PBEsol ΔSCF on r²SCAN+rVV10 geometries gives an N atom (bonded to 2 H and C, and to Hf of the surface; donating an H bond to O) of intact adsorbed aniline on hydroxylated monoclinic (-111) HfO2 with surface densities of 2.3 × 10¹⁴ cm⁻² terminal OH, 2.3 × 10¹⁴ cm⁻² bridging OH and 2.3 × 10¹⁴ cm⁻² H2O (surface coverage 0.76 nm⁻²) (remark: its lab check passed, but had no case like this) a N 1s binding energy (referenced to the vacuum level of the adsorbate-free surface, calibrated to one measured line) of 404.97 eV.
r2SCAN gives C migration by the interstitial mechanism in Mo3Si (space group Pm-3n) (at the highest saddle for diffusion in three dimensions, C next to 4 Mo and 1 Si) a partial charge on carbon from Bader analysis of -1.60 e and a carbon atomic volume V from Bader partitioning of 9.6 Å3.
rev-vdW-DF2 predicts that the reaction Al(acac)Cl* → AlCl* + acac* on Al-terminated Ni2Al3(10-11) (acac: acetylacetonate) (remark: this method missed its lab check; no saddle was found on the path) has an E_max(proposed path) − E(adsorbed reactant) of 1.12 eV.
HSE06 on r²SCAN geometries predicts that an O atom (bonded to 3 In and 1 Zn; 3.93 Å from the defect) at an O vacancy holding two H (charge +2; as one H on metal and a hydroxyl; the missing O was bonded to 1 In and 3 Zn; nearest metals Zn at 1.9 Å, Zn at 2.0 Å, In at 2.2 Å, Zn at 2.2 Å and Zn at 2.8 Å) in amorphous oxide of In and Zn in the atomic ratio 1:2 (remark: such values missed their lab check; a learned potential made the glass; the sign means little, as η is near 1) has a ¹⁷O quadrupolar coupling constant C_Q of 2.76 MHz.
r2SCAN predicts that a Ga atom (neighbours O at 1.84, 1.87 and 1.88 Å; H at 1.61 Å; nearest metal Zn at 3.18 Å; 1.61 Å from the defect) at an O vacancy holding two H (charge 0; as two H on metals; the missing O was bonded to 2 In, 1 Ga and 1 Zn; nearest metals In at 2.0 Å, Ga at 2.3 Å, Zn at 2.6 Å, In at 2.6 Å and Zn at 3.5 Å) in amorphous InGaZnO4 of low density (4.75 g/cm³) (remark: not checked against measurements; a learned potential made the glass; includes a lasting rearrangement of the glass; with the core hole its sign may differ) has an initial-state Ga 1s core-level binding energy shift relative to the Ga average in the defect-free film of 0.38 eV and a Ga 1s binding energy shift without final-state effects, relative to the same atom in the absence of the defect of 0.17 eV.
RPBE on r²SCAN geometries predicts that Na diffusion by exchange with a vacancy in IrO2 (space group P4_2/mnm, No. 136) (substituting for Ir, as a complex with a vacant Ir site) (remark: not checked against measurements; a structure wasn't relaxed in its final electronic state) has a vacancy–solute binding energy, positive for attraction of 0.05 eV.
HSE06 gives substitutional C on an Hf site near the amorphous HfO2/amorphous InGaZn4O7 interface (z = 1.2 Å into a-HfO2 (z = 0 at interface 1), bonding neighbors: 5 O) (remark: one site in one model) an integrated spin density in charge state +2 of 0.00 Bohr magnetons, a nearest-neighbour distance of the C atom (C–O), q = +2 of 1.255 Å and an intrinsic atomic orbital charge, C atom, q = +2 of 0.75 e.
RPBE//rev-vdW-DF2 predicts that cyclo[C(CH2CH3)CH2CH2CH2CH2]_ads → cyclo[C(CH2CH3)CH2CH2CH2CH]_ads + H_ads at the rhodium (100) surface has an E_a from the adsorbed reactant of 0.10 eV.